Computed values

Within r2SCAN meta-GGA, CaGa2O4 (P2_1/m, #11) is found to have a magnetic moment per atom of 0.00 μ_B/atom. Within r2SCAN meta-GGA, the (20-21) surface of TaNbN2 (P-6m2) is found to have a specific surface energy of 2.83 J/m².